r2SCAN+U predicts that barium manganese tetrafluoride(100) surface (Cmc2_1) (BaMnF4 termination above BaMnF4) has a Δz of surface Mn (positive away from the slab center) of -0.07 Å and a Δz of surface Ba (positive away from the slab center) of -0.16 Å. r2SCAN with HSE06 band edges gives Zn on In's site in CuMg2InS4 (I-42m) (in the growth that favours it most) (remark: further charges may be stable) a formation energy at the VBM for charge state 0 of 1.00 eV and a formation energy at the VBM for charge state -1 of 1.66 eV. r2SCAN with HSE06 band edges predicts that S at the O position in TeSeO4 (Cc) (site 4a at 0.5 0.25 0.82) (remark: further charges may be stable) has an emission bandwidth at 300 K for hole capture by a center of charge -2 of 0.57 eV. hybrid DFT (HSE06) predicts that YMoO4(010) surface (C2/c) (2 O termination above Y, from the bulk band edges) has an electron affinity (EA) of 4.48 eV. hybrid DFT (HSE06) gives the (010) surface of C8H7CoN3O2S2 (P-1) (ending in H (out of HN) over H, S, half a plane of C, H (out of CH2), CHO (out of C3HO), 2 C (out of C3HO), N, CH (out of CH2), half a plane of C, H, N (out of HN) and CS, from the bulk band edges) an ionisation energy of 6.65 eV. hybrid DFT (HSE06) predicts that CrPaTe4 (C2/m) has a theoretical E_g (1L) of 1.53 eV. r2SCAN+rVV10 with HSE06 band edges gives a Te vacancy in InAlTe3 (Cc) (site 4a at 0.39 0.43 0.65) (remark: further charges may be stable) a N_unpaired (q = 0) of 0.00 and a N_unpaired (q = -1) of 1. hybrid DFT (HSE06) predicts that ordered Ba0.75Sr0.25S(001) surface (P4/mmm) (BaS termination above BaS and SrS, from the bulk band edges) has an ionisation energy of 4.93 eV.